Within HSE06 on r2SCAN geometries, a Zn atom (bonded to 4 O; 2.74 Å from the defect) at an O vacancy (charge +2; the missing O was bonded to 1 In, 1 Ga and 2 Zn; nearest metals Ga at 2.2 Å, In at 2.4 Å, Zn at 2.7 Å, Zn at 2.9 Å and Ga at 3.3 Å) in a-InGaZnO4 cooled at a rate of 270 × 10¹² K/s (remark: such values missed their lab check; a learned potential made the glass) is found to have a ⁶⁷Zn quadrupolar coupling constant C_Q of -31.6 MHz.